DFT results

formula  system  functional  remark  piezoelectric constant d33,f of a clamped film (along its normal) [pm/V]
Hf$_{0.5}$Zr$_{0.5}$O$_2$, polar orthorhombic phase (Pca21)  biaxially strained (+1%) (011) film, one Hf$_{16}$Zr$_{16}$O$_{64}$ special quasi-random supercell, monodomain state, direction 1 the long axis and direction 3 the polar axis, with P measured from fluorite  r²SCAN+rVV10  not checked against measurements  -2.47
w-Al$_{0.67}$Sc$_{0.33}$N:Y with Y at 8.33% of cation sites  (0001) film, 0% biaxial strain, one Al$_{28}$Sc$_{16}$Y$_4$N$_{48}$ SQS, single-domain  r²SCAN  the same calculation in r2SCAN+rVV10 missed its lab check  12.73
wurtzite AlN with Mg on 8.33% of the cation sites and Si on 8.33% of the cation sites  (0001) film at -1% biaxial strain, one quasi-random Al40Mg4Si4N48 cell, single domain  r²SCAN+rVV10  this method missed its lab check  3.34
HfO$_2$:Ti (Pca2₁, Ti on 6.25% of cation sites)  biaxially strained (-1%) (001) film, one Hf$_{30}$Ti$_2$O$_{64}$ special quasi-random supercell, monodomain state, direction 1 the long axis and direction 3 the polar axis, with P measured from fluorite  r²SCAN  not checked against measurements  -2.60
w-GaN:Sc with Sc at 33.3% of cation sites  (0001) film, +2% biaxial strain, one Ga$_{32}$Sc$_{16}$N$_{48}$ SQS, single-domain  LDA  the same calculation in r2SCAN+rVV10 missed its lab check  14.27
w-GaN:Sc with Sc at 8.33% of cation sites  (0001) film, -2% biaxial strain, one Ga$_{44}$Sc$_4$N$_{48}$ SQS, single-domain  PBEsol  the same calculation in r2SCAN+rVV10 missed its lab check  1.63
w-Al$_{0.75}$Sc$_{0.25}$N:Y with Y at 8.33% of cation sites  (0001) film, -1% biaxial strain, one Al$_{32}$Sc$_{12}$Y$_4$N$_{48}$ SQS, single-domain  PBEsol  the same calculation in r2SCAN+rVV10 missed its lab check  10.19
HfO$_2$:Si (Pca2₁, Si on 6.25% of cation sites)  biaxially strained (0%) (111) film, one Hf$_{30}$Si$_2$O$_{64}$ special quasi-random supercell, monodomain state, direction 1 the long axis and direction 3 the polar axis, with P measured from fluorite  r²SCAN  not checked against measurements  -4.54
Zn-Si co-doped wurtzite AlN with 16.7% Zn and 16.7% Si on the cation sites  (0001) film, -1% biaxial strain, one Al$_{32}$Zn$_8$Si$_8$N$_{48}$ SQS, single-domain  PBEsol  the same calculation in r2SCAN+rVV10 missed its lab check  2.83
Hf$_{0.5}$Zr$_{0.5}$O$_2$:Ti (Pca2₁, Ti on 12.5% of cation sites)  biaxially strained (+2%) (001) film, one Hf$_{14}$Zr$_{14}$Ti$_4$O$_{64}$ special quasi-random supercell, monodomain state, direction 1 the long axis and direction 3 the polar axis, with P measured from fluorite  r²SCAN+rVV10  not checked against measurements  -10.87
polar o-HfO$_2$ with 6.25% of the cations replaced by Ca and 3.12% of the O sites left vacant as compensation  biaxially strained (-2%) (001) film, one Hf$_{30}$Ca$_2$O$_{62}$ special quasi-random supercell, monodomain state, direction 1 the long axis and direction 3 the polar axis, with P measured from fluorite  r²SCAN+rVV10  not checked against measurements  -1.70